formula  symmetry  case  theory  remark  result
Rh$_{6}$Al$_{6}$SiGe$_{2}$  R-3, #148  -  DFT-PBEsol  -  density of states within about 0.4 eV of the Fermi energy 0.401 states/eV per atom; G$_{H}$ 75.31 GPa; Young's modulus (Voigt–Reuss–Hill average) 197.4 GPa; highest Γ-point phonon frequency of the simulation cell 363.7 1/cm; mixing energy relative to Rh$_{2}$Al$_{2}$Si and Rh$_{2}$Al$_{2}$Ge in the P-3m1 structure 0.690 meV per atom; Voigt-Reuss-Hill Poisson ratio ν$_{VRH}$ 0.310
Ba2Ta15O32  R-3  -  vdW-DF3-opt2  -  density of states within about 0.4 eV of the Fermi energy 0.203 states/eV per atom
Cd4Zn3S5Te2  R3m  neutral Te-on-Cd antisite (site 2 of 4), 42-atom cell  DFT (r2SCAN)  -  calculated largest energy gap near the Fermi level 0.241 eV; calculated electronic gap between occupied and empty levels 0.241 eV
YRu$_{6}$P$_{4}$  P-6m2, #187  P$_{Ru}^{0}$ center (11-fold site), 33-atom simulation cell, with respect to the elemental phases  MACE-MPA-0 (machine-learned potential)  -  E$_{form}$ 2.01 eV
Ge  P43212  Sn substituting for Ge (site 1 of 2), 1 in 48  PBEsol0  -  calculated largest energy gap near the Fermi level 1.614 eV; calculated electronic gap between occupied and empty levels 1.614 eV
Mg$_{4}$Ga$_{2}$N  I4$_{1}$/amd, #141  -  DFT (r2SCAN)  -  formation energy from the elements -0.43 eV atom⁻¹
Sc$_{2}$In$_{2}$S  R-3m, #166  -  r²SCAN+SOC  -  density of states within about 0.2 eV of the Fermi energy 0.604 states/eV per atom
In$_{2}$Si$_{2}$P$_{3}$Br$_{3}$  -  Cd$_{In}$ center in a sheet, 25% Cd doping  PBEsol+D3(BJ)  doubtful  work function φ 5.76 eV